DFT results

PdPtSiGe (Pmc21)
functional: LDA (VWN)
remark: doubtful: it includes the strain energy of another functional's geometry
alloy formation enthalpy from the Pmc21 parent compounds PdPtGe$_2$ and PdPtSi$_2$: 5.451 meV per atom